{"compound": "perovskite CaTiO3 with 4 Na for Ca and 4 Nb for Ti in 8 formula units", "system": "one quasi-random cell, stress-free, space group P1, pseudocubic axes a ≤ b ≤ c", "method": "PBEsol", "remark": "not checked against measurements; the perovskite cell's tilts and polarity may come from its cation order; includes local shifts around the defects", "mean polar displacement Δ_Ti along a [Å]": 0.003, "b component of the average Ti polar displacement [Å]": 0.020, "site-averaged Ti polar displacement δc [Å]": 0.115}
{"compound": "the aqueous cleavage of the Ge-Si bond of Ge(OH)3-SiH3 (a cluster model of SiGe) by F⁻ with NH4⁺", "system": "3 further explicit waters, etchant at 1 mol/L, its parts already together, associative path", "method": "ωB97M-V/SMD//B3LYP-D4", "remark": "this method missed its lab check; the change with temperature is unreliable; ωB97M-V's barriers for Ge and SiGe are far above those from measured etch rates", "activation free energy at 80 °C (largest rise from the reactants or any earlier minimum) [kJ mol⁻¹]": 158.5, "log10(k_Eyring/s⁻¹) per bond at 80 °C with 1 mol/L pre-associated etchant": -10.6}
{"compound": "MoSSe bilayer on the AbA BcB-to-AbA CaC sliding path, upper layer Se-Mo-S and lower layer S-Mo-Se (bottom to top)", "system": "at +2% biaxial strain, sites lettered from the bottom, anions in capitals", "method": "r2SCAN+rVV10", "remark": "not checked against measurements", "shear domain wall energy γDW from the Frenkel-Kontorova model [eV/nm]": 0.823, "γDW (tensile, Frenkel-Kontorova) [eV/nm]": 1.340, "domain wall width w_tensile (FK model) [nm]": 6.47}
{"compound": "c-[C(O)CHCH₂CHCHCHCHCH]* + O* → c-[C(O)CCH₂CHCHCHCHCH]* + OH* on Rh(100)", "method": "harmonic transition-state theory on rev-vdW-DF2", "remark": "this method missed its lab check on barriers", "log10(kf/s⁻¹) at 200 °C, per site at unit coverages": 3.2, "log10(kf/s⁻¹) at 300 °C, per site at unit coverages": 4.8, "log10(kf/s⁻¹) at 400 °C, per site at unit coverages": 5.9, "log10 of the reverse rate constant in s⁻¹ at 300 °C, per site at unit coverages": 8.4}
{"compound": "AlAs", "space_group": "F-43m", "system": "B on Al's site at the As core of the perfect 60° dislocation, Burgers vector 1/2⟨110⟩, line along ⟨110⟩, glide plane (111), core structure: glide set, with a 5/7 ring and a single period, one defect per 16.1 Å of line", "method": "r²SCAN", "remark": "this method missed its lab check in Si", "binding energy to the dislocation (positive = attractive) at a Fermi level 0.41 eV above the VBM [eV]": 1.32, "binding energy to the dislocation (positive = attractive) at a Fermi level 1.35 eV above the VBM [eV]": 0.62}
{"compound": "B3-type ZnO:Si with cation-site occupancies of 2.08% Si and 2.08% compensating vacancies", "system": "stress-free, one quasi-random Zn46SiO48 cell", "method": "LDA", "remark": "not checked against measurements", "ΔE relative to wurtzite [meV per formula unit]": 15.0}
{"compound": "perovskite CaTiO₃:Na,Ta (2 Na_Ca + 2 Ta_Ti per 8 f.u.)", "system": "one quasi-random cell, stress-free, space group P1, pseudocubic axes a ≤ b ≤ c", "method": "PBEsol", "remark": "not checked against measurements; the perovskite cell's tilts and polarity may come from its cation order; the cell is polar, so this may be a frozen ferroelectric's response; includes local shifts around the defects", "ionic polarization calculated from formal charges [μC cm⁻²]": 16.2}
{"compound": "CuAu-I ordered InGaAs₂", "system": "Cd_Ga, In and Ga in alternate (001) planes (the real alloy is mostly random), charge -1, atom: In with 4 As at 2.59 to 2.64 Å, 4.2 Å from the defect", "method": "HSE06 ΔSCF on r2SCAN geometries", "remark": "such values missed their lab check, which had only other elements; one k-point can split like atoms by about 0.3 eV", "In 3d core-level shift relative to the perfect crystal [eV]": -0.26}